| compound | method | ΔEc (AlAs relative to GaAs0.5Sb0.5) [eV] | ΔEv (GaAs0.5Sb0.5 relative to AlAs) [eV] | calculated bandgap of GaAs0.5Sb0.5 [eV] | calculated bandgap of AlAs [eV] |
|---|---|---|---|---|---|
| GaAs0.5Sb0.5/AlAs on In0.375Ga0.625As(001) | HSE06 + spin-orbit coupling | 0.0143 | 0.946 | 0.793 | 1.75 |